DFT results

With r²SCAN, we obtain for Ni at the Σ7(321)[-111] symmetric tilt GB in fcc Rh (1.23 solutes per nm² of boundary) (remark: this method missed its lab check) a lowest segregation energy E_seg,min with respect to the most stable solute site in bulk Rh (negative if bound) of -0.23 eV.